cubic diindium trioxide, C_O–Ga_In center, charge +2, C1 symmetry, local vibrational mode: the 2nd highest of 3 found about its light atoms by RPBE at r2SCAN's lattice (remark: its lab check passed, but had no case like this) → harmonic wavenumber 1353 cm-1
hexagonal La2O3 with a bare (0001) surface, F atom (in F5Mo; bonded to Mo; one of 2 alike) of reacted MoF6 (split into F5MoO (with O from the slab, on La) and F (on La)), adsorbed at an areal density of 0.83/nm² by PBEsol ΔSCF on r2SCAN+rVV10 geometries (remark: its lab check passed, but had no case like this; other products may be lower; a little less sure, as it converged slowly) → core-level F 1s binding energy (from the vacuum level of the adsorbate-free surface, calibrated to one measured line) 690.31 eV
an O vacancy with added 2 F near the interface of SiO2 on Si(001) (model 3), 0.3 Å into the Si from interface 1 by HSE06 (remark: one site in one model) → net spin moment (charge state 0) 0.00 μB
YCoSi2 [Cmcm] by LAK (remark: not checked against measurements) → product ρλ of resistivity and mean free path (constant mean free path, along a) 11.2 ×10⁻¹⁶ Ω m², product ρλ of resistivity and mean free path (constant mean free path, along b) 34.3 ×10⁻¹⁶ Ω m², product ρλ of resistivity and mean free path (constant mean free path, along c) 8.69 ×10⁻¹⁶ Ω m², product ρλ of resistivity and mean free path (constant mean free path, averaged over directions) 12.8 ×10⁻¹⁶ Ω m²
cubic yttrium sesquioxide [Ia-3], Cl_O, charge -1, spin 1, about C1 symmetry, nucleus: Y with 5 O at 2.17 to 2.38 Å and 1 Cl at 2.64 Å, 3.96 Å from the atom with the most spin by DD-PBE0 on HSE06 geometries (remark: hardly checked against measurements for such a metal; the orbital term is left out, and may be large; the isotropic part lacks core polarization) → isotropic ⁸⁹Y hyperfine coupling a -36.4 MHz, axial ⁸⁹Y hyperfine coupling b (A∥ = a + 2b) -1.94 MHz
initially bare Si(111), with adatoms and rest atoms (2×2), after adsorbing 5.2 I per nm², reaction I(g) → I(surface), 1.53 nm² cell by RPBE//r2SCAN+rVV10 (remark: r2SCAN+rVV10 missed its lab check on metals; a rebuilt layer, which a real surface needn't reach) → mean reaction energy (from zero up to this coverage) -2.40 eV
Hf_Mo + H adatom pair in a suspended 2H-MoTe2 monolayer by HSE06 (remark: the same atoms are lower as another defect; a lower bound, as the guest's own compounds aren't counted; not checked against measurements) → formation energy when neutral (Mo-rich, with Hf from hcp Hf and H from H2 gas) -0.23 eV, formation energy when neutral (Te-rich, with Hf from hcp Hf and H from H2 gas) -1.23 eV
TS1 for cleavage of the Si–N bond of Si(NH2)2(OH)–NHSiH3 (silicon nitride cluster model) by aqueous HF, 1 further explicit water, etchant at 1 mol/L, associative path; at this point: Si-F forms by ωB97M-V/SMD//B3LYP-D4 → Si-N Wiberg bond order (bond to the leaving group) 0.83, intrinsic atomic orbital charge on the central Si 1.82 e, intrinsic atomic orbital charge on the leaving N -1.18 e, Si-F Wiberg bond order (forming bond) 0.17